DFT results

compound	system	theory	remark	activation barrier for the back reaction starting from separately adsorbed products [eV]	ETS relative to the gas-phase reactant [eV]
the reaction SiH3CH3* → CH3* + SiH3* on Ni/Si-terminated NiSi(111) precovered with 5.2 CH3 per nm²	1.16 nm² cell	RPBE//rev-vdW-DF2	the barrier may be too high, as the path starts above the reactants' lowest state; the layer rearranges into a higher form than its reference, and a lower one may exist	1.24	2.60